DFT results

At the DFT-r2SCAN level, an O atom (bonded to 1 Ga and 2 Zn; 2.72 Å from the defect) at an O vacancy (charge +2; the missing O was bonded to 2 Ga and 1 Zn; nearest metals Ga at 1.9 Å, Ga at 2.0 Å, Zn at 2.7 Å, Zn at 2.8 Å and Zn at 3.2 Å) in amorphous InGaZnO4 (cooled at 3 K/ps) (remark: such values missed their lab check; a learned potential made the glass) shows a quadrupole coupling C_Q of ¹⁷O of 5.33 MHz and a field-gradient asymmetry η of 0.49.